Computed values

Ga1 Zn4 (C2/m, no. 12) / DFT (r2SCAN) / electronic DOS in a window of about ±0.4 eV centered on the Fermi energy 0.263 states/eV per atom
Al3 In3 P2 Sb4 (P1, no. 1), neutral antisite aluminum on the indium sublattice (next to 4 Sb), 24 atoms per supercell / hybrid DFT (HSE06) / calculated largest spacing between adjacent energy levels near the Fermi level 0.757 eV / calculated energy separation between the highest filled and lowest empty states 0.757 eV
S7 Se1 Sn3 Ti1 (Pm, no. 6), sheet, number of layers: 1 / rev-vdW-DF2 / formation energy -0.61 eV/atom
BaSr2Pd (Cmcm), (001) surface, 10.4 Å film / r2SCAN+SOC / electron work function 2.48 eV
C4 Hf1 Nb1 Ta2 (Pmm2, no. 25), tin dopant on a tantalum site (site 2 of 2), sublattice concentration 1/8 / hybrid DFT (HSE06) / substitution energy E_sub 5.68 eV
Au1 C2 Co2 La4 Pd1 (I4/mmm, no. 139) / hybrid DFT (HSE06) / B0 101 GPa
In2 Mn1 O6 Zn1 (R3, no. 146), lead dopant on an indium site (site 1 of 2), sublattice concentration 1/8 / evGW@r2SCAN / calculated energy separation between the highest filled and lowest empty states 1.541 eV
C4 Cr4 Mo2 Nb1 Zr1 (I4mm, no. 107) / DFT-LDA (remark: doubtful: it includes the strain energy of another functional's geometry) / formation energy -0.22 eV/atom
Be1 Te2 Zn1 (I-42d, no. 122), gallium dopant on a zinc site, sublattice concentration 1/8 / DFT (PBEsol) (remark: doubtful) / total spin moment per cell 0.100 Bohr magnetons / largest single-site spin moment (m_max) 0.025 Bohr magnetons
Ge3 Sn2 (C2, no. 5), indium dopant on a tin site (next to 2 Ge and 2 Sn), sublattice concentration 1/12 / r2SCAN+rVV10 / electronic DOS in a window of about ±0.4 eV centered on the Fermi energy 0.159 states/eV per atom
tetragonal strontium tungstate / HLE16 / calculated largest spacing between adjacent energy levels near the Fermi level 4.415 eV / calculated energy separation between the highest filled and lowest empty states 4.415 eV
As2 Ga6 N1 Sb3 (Pm, no. 6) / hybrid DFT (HSE06) (remark: doubtful: it includes the strain energy of another functional's geometry) / formation energy -0.12 eV/atom
Cl8 Hf1 Zr3 (Cm, no. 8) / optB88-vdW (remark: doubtful: it includes the strain energy of another functional's geometry) / formation energy -1.90 eV/atom
Be1 S2 Zn1 (100) surface (Pna2₁, no. 33), 15.5 Å thick / DFT-LDA / ionization potential 6.39 eV
2H-NbSe2 (P63/mmc), Ga substituting for Nb, 1 in 8 / v2-sregTM / electronic DOS in a window of about ±0.4 eV centered on the Fermi energy 0.496 states/eV per atom
Co5 Ge4 Pt3 (Pm, no. 6) / PET-OMat-S (machine-learned potential) / elastic-constant Debye temperature TD 275.3 K